Calculated properties

Ca-Ti co-doped wurtzite GaN with 4.17% Ca and 4.17% Ti on the cation sites (stress-free, one quasi-random Ga44Ca2Ti2N48 cell) was studied in hybrid DFT (HSE06) (remark: not checked against measurements), where its longitudinal sound speed along c at open circuit equals 7.88 km/s.